Calculated properties

| Formula | Theory | Remark | 0 K bond dissociation energy [eV] |
|---|---|---|---|
| gas-phase dissociation SnHMe3 → SnHMe2 + CH3 | CCSD(T)//ωB97X-D3(BJ) | not checked against measurements | 2.98 |
| the gas-phase dissociation AlMeBr → AlBr + CH3 | CCSD(T)//ωB97X-D3(BJ) | not checked against measurements | 1.43 |
| Ta + OH dissociation channel of the isolated Ta(OH) molecule | PBE0-D3(BJ)//ωB97X-D3(BJ) | not checked against measurements; includes a large, rough spin-orbit shift; an atom's spin-orbit lowering may be too small | 4.71 |
| the gas-phase dissociation AsF2Cl → AsFCl + F | r2SCAN-D4//ωB97X-D3(BJ) | not checked against measurements | 4.73 |
| unimolecular decomposition of RuH$_{2}$Cl(g) to RuHCl(g) and H(g) | r2SCAN-D4//ωB97X-D3(BJ) | not checked against measurements; a species has a lower, rearranged form; a ground state's spin is unsure | 2.58 |
| gas-phase dissociation RuCp → Ru + Cp | ωB97M-V//ωB97X-D3(BJ) | not checked against measurements; an atom's spin-orbit lowering may be too small | 3.33 |
| the gas-phase dissociation WCl5(NCO) → WCl5 + NCO | PBE0-D3(BJ)//ωB97X-D3(BJ) | not checked against measurements | 2.70 |
| the gas-phase dissociation Ga(NMe2)2 → Ga(NMe2) + NMe2 | B2GP-PLYP-D3(BJ)//ωB97X-D3(BJ) | not checked against measurements | 1.08 |
| the gas-phase dissociation ReBr3 → ReBr2 + Br | PBE0-D3(BJ)//ωB97X-D3(BJ) | not checked against measurements | 2.79 |
| the gas-phase dissociation Rh(EtCp)(C2H4) → Rh(EtCp) + C2H4 | r2SCAN-D4//ωB97X-D3(BJ) | not checked against measurements | 2.16 |
| unimolecular decomposition of AsFBr(g) to AsF(g) and Br(g) | PBE0-D3(BJ)//ωB97X-D3(BJ) | not checked against measurements | 2.81 |
| the gas-phase dissociation AlCl(OSiH3) → Al(OSiH3) + Cl | CCSD(T)//ωB97X-D3(BJ) | not checked against measurements | 2.92 |
| gas-phase dissociation AlMe3 → AlMe2 + CH3 | ωB97M-V//ωB97X-D3(BJ) | not checked against measurements | 3.63 |
| unimolecular decomposition of RhOCl$_{2}$(g) to RhOCl(g) and Cl(g) | CCSD(T)//ωB97X-D3(BJ) | not checked against measurements; some of this molecule's thresholds have a large triples correction | 2.88 |
| HfCl(NH$_{2}$)$_{3}$ → HfCl(NH$_{2}$)$_{2}$ + NH$_{2}$ (gas phase) | ωB97M-V//ωB97X-D3(BJ) | not checked against measurements | 4.66 |
| gas-phase dissociation SiMe2(NiPr2) → SiMe2 + NiPr2 | PBE0-D3(BJ)//ωB97X-D3(BJ) | not checked against measurements | 2.85 |
| gas-phase dissociation SiEtF2 → SiEtF + F | ωB97M-V//ωB97X-D3(BJ) | not checked against measurements | 5.04 |
| gas-phase dissociation Si(nPr)Cl3 → SiCl3 + nPr | r2SCAN-D4//ωB97X-D3(BJ) | not checked against measurements | 3.53 |
| gas-phase dissociation SiH3(NsBu2) → SiH2(NsBu2) + H | PBE0-D3(BJ)//ωB97X-D3(BJ) | not checked against measurements | 3.55 |
| InH$_{3}$(C$_{2}$H$_{4}$) → InH$_{3}$ + C$_{2}$H$_{4}$ (gas phase) | PBE0-D3(BJ)//ωB97X-D3(BJ) | not checked against measurements | 0.35 |
| gas-phase dissociation HfEt(NMe2) → HfEt + NMe2 | r2SCAN-D4//ωB97X-D3(BJ) | not checked against measurements; the spin-orbit correction may lower a closed shell slightly too much | 3.92 |
| the gas-phase dissociation AsH2(OH) → AsH2 + OH | PBE0-D3(BJ)//ωB97X-D3(BJ) | not checked against measurements | 3.16 |
| the gas-phase dissociation IrCp(CO)(PMe3) → IrCp(CO) + PMe3 | PBE0-D3(BJ)//ωB97X-D3(BJ) | not checked against measurements; a ground state's spin is unsure | 3.19 |
| gas-phase dissociation AlMe3(PMe3) → AlMe2(PMe3) + CH3 | r2SCAN-D4//ωB97X-D3(BJ) | not checked against measurements | 3.24 |